Computed values

With HSE06 ΔSCF, we obtain for a Si atom (bonded to 2 O at 1.64 to 1.65 Å and 2 Si at 2.32 to 2.34 Å; 0.7 Å from the defect's centre; 0.9 Å into the Si from the interface) at a regular Si-Si bond with added H (charge 0; spin moment 1 μB; 0.5 Å into the Si from the interface) in a stack of SiO₂-covered Si(001) (model #3) (remark: atoms' shifts narrowly missed their lab check; one small model of the interface; the mean of any spin-split line; the passivant doesn't stay bonded at the defect; the named bond stays whole, and another breaks; the frozen core made Si's shifts 12% too large in test molecules) a Si 2p CLS vs. the average BE inside defect-free Si of 1.76 eV.